Computed values

Q: What does DFT (r2SCAN) give for Sc<sub>5</sub>NS<sub>4</sub> in I4/mmm, tetragonal?
A: The theoretical band gap is 0.00 eV.

Q: What does GW (G0W0 from r²SCAN) give for Cs2KCrF6 in Fm-3m?
A: The theoretical band gap is 6.80 eV.

Task: estimate the hybrid DFT (HSE06) result for the copper palladium selenide CuPdSe<sub>4</sub> in P2/c, monoclinic.
Answer: theoretical band gap 0.00 eV

Q: What does hybrid DFT (HSE06) give for MgCd<sub>2</sub>TeO<sub>6</sub> in P2<sub>1</sub>/c, monoclinic?
A: The theoretical band gap is 3.35 eV.

Task: estimate the hybrid DFT (HSE06) result for Cs<sub>10</sub>O<sub>3</sub>Br<sub>4</sub> in I4/mmm, tetragonal.
Answer: theoretical band gap 1.72 eV

Task: estimate the hybrid DFT (HSE06) result for MnBPO<sub>4</sub>(OH)<sub>2</sub> in P3<sub>1</sub>21, trigonal.
Answer: theoretical band gap 5.86 eV

Q: What does hybrid DFT (HSE06) give for the manganese platinum selenide MnPtSe<sub>4</sub> in C2/m, monoclinic?
A: The theoretical band gap is 0.00 eV.

Task: estimate the hybrid DFT (HSE06) result for PbMgGe<sub>2</sub>Cl<sub>8</sub> in P-1, triclinic.
Answer: theoretical band gap 4.29 eV

Q: What does hybrid DFT (HSE06) give for the strontium actinium iron oxide Sr<sub>3</sub>AcFe<sub>2</sub>O<sub>8</sub> in Amm2, orthorhombic?
A: The theoretical band gap is 0.93 eV.

Q: What does hybrid DFT (HSE06) give for Zr<sub>2</sub>AsPS<sub>2</sub> in Imm2, orthorhombic?
A: The theoretical band gap is 0.00 eV.

Q: What does hybrid DFT (HSE06) give for Bi5Nb2O12 in C2/m?
A: The theoretical band gap is 1.62 eV.

Q: What does DFT (r2SCAN) give for the Ba-Ca compound Ba<sub>3</sub>Ca<sub>2</sub> in Cmcm, orthorhombic?
A: The theoretical band gap is 0.00 eV.

Task: estimate the hybrid DFT (HSE06) result for the sodium thallium chromium bromide Na<sub>3</sub>Tl<sub>3</sub>CrBr<sub>8</sub> in C2/m, monoclinic.
Answer: theoretical band gap 2.81 eV

Q: What does DFT (r2SCAN) give for Ti2VCoIr2Al2 in P-4m2?
A: The theoretical band gap is 0.00 eV.

Q: What does DFT (r2SCAN) give for Na<sub>2</sub>VOF<sub>5</sub> in P1, triclinic?
A: The theoretical band gap is 3.30 eV.

Task: estimate the DFT (r2SCAN) result for Pa(SeO<sub>3</sub>)<sub>2</sub>F in C2/c, monoclinic.
Answer: theoretical band gap 3.06 eV

Task: estimate the DFT (r2SCAN) result for the strontium chromium phosphide SrCr<sub>2</sub>P<sub>2</sub> in I4/mmm, tetragonal.
Answer: theoretical band gap 0.00 eV

Task: estimate the hybrid DFT (HSE06) result for the thallium lead neptunium telluride Tl<sub>3</sub>Pb<sub>2</sub>NpTe<sub>6</sub> in C2/m, monoclinic.
Answer: theoretical band gap 0.00 eV

Task: estimate the hybrid DFT (HSE06) result for the thallium chromium vanadium selenide Tl<sub>3</sub>Cr<sub>2</sub>VSe<sub>6</sub> in C2/m, monoclinic.
Answer: theoretical band gap 0.00 eV

Q: What does hybrid DFT (HSE06) give for the potassium palladium phosphide KPdP in P2<sub>1</sub>/c, monoclinic?
A: The theoretical band gap is 0.00 eV.

Task: estimate the DFT (r2SCAN) result for Sc6HfZr2 in C2/m.
Answer: theoretical band gap 0.00 eV

Q: What does hybrid DFT (HSE06) give for ScRhPdSn in F-43m?
A: The theoretical band gap is 0.00 eV.

Q: What does hybrid DFT (HSE06) give for LaLu3S6 in P21/m?
A: The theoretical band gap is 1.78 eV.

Task: estimate the hybrid DFT (HSE06) result for the rubidium silver tin sulfide Rb<sub>2</sub>AgSn<sub>3</sub>S<sub>8</sub> in R3m, rhombohedral.
Answer: theoretical band gap 0.00 eV